Within r²SCAN, Ni2Si3Ge (Pn-3m, #224) is found to have a V/N of 14 A^3/atom. Within EAM (force field), L12 AgCu3 is found to have a V/N of 14 A^3/atom.